| Compound | Symmetry | Method | Result |
|---|---|---|---|
| Be3Hg2Se3Te2 | Cm | PBEsol | electron effective mass 0.11 m_e |
| VSiP | P4/nmm | HSE12s | computed band gap 0.00 eV |